When the reaction Ti(N(CH3)2)2Cl2* → Ti(N(CH3)2)2Cl* + Cl* on Si-terminated C54-TiSi2(111) precovered with 17.6 Ti per nm² (1.36 nm² cell) is calculated with harmonic transition-state theory on r2SCAN+rVV10//rev-vdW-DF2 (remark: the same calculation in rev-vdW-DF2 missed its lab check on clean surfaces' barriers; the program warned about an electronic state; may be too fast, as any rise to the separated fragments isn't counted), the log10 γ at 300 °C, γ = reaction probability per gas-surface collision is 0.0. We ran transition-state theory on RPBE//r2SCAN+rVV10 on the reaction BCl* → B* + Cl* (decomposition of an adsorbed fragment; the group's Cl moves to a surface Ge atom that is bonded to its site) bridging neighbouring atoms of two dimers in one row (Si and Si) on Si0.5Ge0.5(001)-(2×1) at the Si in-plane lattice parameter (ε = −2.0%), otherwise clean (2.36 nm² cell) (remark: r2SCAN+rVV10 missed its lab check on barriers; a state with two lone dangling bonds may have a lower, spin-polarized form; one random arrangement of the alloy; the reference surface relaxed to a lower form) and found that its decadic logarithm of the kinetic constant for passing over the barrier, k in s⁻¹, at 400 °C is 3.2, its decadic logarithm of the kinetic constant for passing over the barrier, k in s⁻¹, at 600 °C is 5.4, its decadic logarithm of the kinetic constant for passing over the barrier, k in s⁻¹, at 800 °C is 6.8 and its decadic logarithm of the kinetic constant for passing over the barrier, k in s⁻¹, at 1000 °C is 7.7. When the zirconium–hydrogen complex (Zr_Al–H_i) in alpha-aluminium oxide (charge +1, spin 1/2, about C1 symmetry, nucleus: Zr with 1 H at 1.93 Å and 6 O at 1.99 to 2.14 Å, part of the defect, 1.93 Å from the atom with the most spin) is calculated with HSE06 (remark: this charge is never the stable one), the f-projected spin magnetization within the atom's PAW sphere is 0.003 electrons. We ran r²SCAN on boron monophosphide (F-43m) (in shear on (111) along [1-10], other stresses relaxed) and found that its shear force per unit deformed area at 21% shear strain is 26.4 GPa, its shear force per unit deformed area at 24.5% shear strain is 28.4 GPa, its shear force per unit deformed area at 28% shear strain is 29.6 GPa, its shear force per unit deformed area at 31.5% shear strain is 30.5 GPa, its shear force per unit deformed area at 35% shear strain is 30.3 GPa and its shear force per unit deformed area at 38.5% shear strain is 26.1 GPa. We ran HSE06 on strontium replacing gallium (Sr_Ga) in ordered Ga0.75Al0.25P (P-43m) (an ordered alloy) (remark: not checked against measurements) and found that its ZPL energy for electron capture by the 0 charge state is 1.70 eV, its d_FC (electron capture, initial charge state 0) is 0.18 eV, its average phonon energy ⟨ħω⟩ for electron trapping at a defect of charge 0 is 31 meV, its classical NMP barrier (e⁻ capture, initial charge state 0) is 3.25 eV, its PL peak position for radiative electron capture by the 0 charge state is 1.52 eV and its emission FWHM at 300 K for electron capture in charge state 0 is 0.24 eV. When an O atom (bonded to C and Al, and to Si of the surface) of intact adsorbed AlMe2(OiPr) on bare NiSi(010), in the setting Pnma, whose b is the shortest axis (coverage 0.44 per nm²) is calculated with r2SCAN on r2SCAN+rVV10 geometries (remark: the thin slab distorts; the surface is metastable, as it has a lower form; at best metastable, as a reacted form is lower), the ground-state Bader charge of O is -1.48 e, the Q_Bader of O (final state, incl. core-hole charge) is -0.90 e and the increase in the adsorbate's Bader electron population with the core hole (an overestimate of the charge transfer) is 0.34. We ran HSE06 on the titanium–zirconium complex (Ti_Hf–Zr_Hf) in monoclinic hafnium dioxide (P21/c) (charge +1, spin 1/2, about C1 symmetry, nucleus: O with 1 Ti at 2.06 Å, 1 Zr at 2.24 Å and 1 Hf at 2.27 Å, with the most spin) and found that its ¹⁷O isotropic hyperfine coupling constant is -48.3 MHz, its A_dip(¹⁷O) (A∥ = A_iso + 2A_dip) is -122 MHz, its ¹⁷O quadrupolar coupling constant C_Q is -13.8 MHz, its nuclear quadrupole coupling asymmetry η is 0.25, its N↑ − N↓ in the atom's Voronoi cell is 0.824 electrons and its s-orbital spin population in the atom's PAW sphere is 0.012 electrons. When the aluminum–hydrogen complex (Al_Si–H_i) in hafnon (hafnium(IV) silicate) (charge -1, spin 1/2, about C1 symmetry, nucleus: Si with 4 O at 1.63 to 1.64 Å, 1.95 Å from the atom with the most spin) is calculated with DD-PBE0 on HSE06 geometries (remark: this charge is never the stable one; the isotropic part lacks core polarization), the isotropic HFCC of ²⁹Si is 25.7 MHz and the ²⁹Si anisotropic hyperfine parameter b (with A∥ = a + 2b) is -1.58 MHz.